DFT results

compound; system; method; remark; result
Cu(111) under a methylated silica monolayer that faces it with 4 hydroxyl groups per Si8O12 cell; representing a low-k dielectric; RPBE+D4; "not checked against measurements; an idealized interface; its dispersion energy is unsure"; interfacial adhesion energy 0.362 J m-2
C11b MoSi2(110) / 1 atomic plane of rock-salt TiN(001) / C11b MoSi2(110) junction; lowest layer named first, shared in-plane supercell holding 6:12:6 surface cells, peak strain 2.5%, angle between close-packed rows across the lower interface 3°, across the upper 3°; PBEsol; "the same calculation in r2SCAN missed its lab check; an idealized interface; a layer is distorted or partly rebuilt"; work of adhesion, TiN and upper MoSi2 2.16 J m-2
fcc Cu(111) / δ-Ni2Si(010) junction; stack order bottom → top, 20:3 coincidence-lattice match, strained by at most 2.3%, twist angle 1° between consecutive crystals' close-packed rows; PBEsol; "the same calculation in r2SCAN missed its lab check; an idealized interface"; W_adh, Ni2Si on Cu 3.25 J m-2
the fcc Cu(111) / bcc Mo(110) junction; the lowest in energy of 3 small samples, listed from the bottom up, matched at 10:8 surface cells, strained by up to 0.9%, each crystal's close-packed rows turned from the last one's by 6°, with about 50% of the atoms exchanged at random between the two interfacial planes; r²SCAN; "this method missed its lab check; the mixing is imposed, and needn't be stable"; work of adhesion between Cu (bottom) and Mo (top), including the demixing energy 2.27 J m-2
D022 Al3Nb(112) / 7 atomic planes of N-terminated rock-salt TiN(111) / D022 Al3Nb(112) junction; layers given from bottom to top, coincidence supercell of 3:10:3 surface cells, strain ≤ 3.1%, close-packed directions rotated by 28° then 28° from one crystal to the next, both leads in the same orientation; RPBE; "the same calculation in r2SCAN missed its lab check; an idealized interface; a lower structure may exist"; work of adhesion, TiN and upper Al3Nb 2.49 J m-2
Ru(0001) under a methylated silica monolayer that faces it with 2 methyl groups and 2 hydroxyl groups per Si8O12 cell; representing a low-k dielectric; rev-vdW-DF2; "not checked against measurements; an idealized interface"; interfacial adhesion energy 0.226 J m-2
the hcp Ru(0001) / 4 atomic planes of Mo2N (fcc metal with ordered N in half of its octahedral holes)(001) / hcp Ru(0001) junction; listed from the bottom up, matched at 17:6:17 surface cells, strained by up to 2.3%, each crystal's close-packed rows turned from the last one's by 4° then 4°; RPBE; "the same calculation in r2SCAN missed its lab check; an idealized interface"; work of adhesion between the Mo2N and the upper Ru 2.78 J m-2
bcc Ta(110)/fcc Ir(111) interface; stack order bottom → top, 5:6 coincidence-lattice match, strained by at most 0.6%, twist angle 19° between consecutive crystals' close-packed rows; r²SCAN; "this method missed its lab check; an idealized interface"; interfacial work of adhesion, Ir overlayer on Ta 5.71 J m-2
coincidence interface of C54 TiSi2(001) with bcc Ta(110); matched at 6:15 surface cells, rotated by 10.7°, Ta strained by 1.6% and 0.2%, with a the shortest axis and c the longest; r²SCAN; "this method missed its lab check; an idealized interface"; "interfacial adhesion energy 3.99 J m-2; W_sep (each side retains its interfacial atoms) 3.99 J m-2"
coherent interface of Cu(111) with two sheets of h-BN; near-coincidence 1:1 cell, rotated through 0°, BN layer under 0.7% and 0.7% in-plane strain; RPBE+D4; "the same calculation in r2SCAN missed its lab check; an idealized interface"; interfacial adhesion energy 0.75 J m-2
the fcc Ir(111) / CsCl-type IrAl(110) junction; listed from the bottom up, matched at 15:8 surface cells, strained by up to 1.9%, close-packed rows parallel; RPBE; "the same calculation in r2SCAN missed its lab check; an idealized interface"; W_adh, IrAl on Ir 3.38 J m-2
Mo(110) under a methylated silica monolayer that faces it with 2 methyl groups and 2 hydroxyl groups per Si8O12 cell; representing a low-k dielectric; r²SCAN; "not checked against measurements; an idealized interface"; interfacial adhesion energy 0.065 J m-2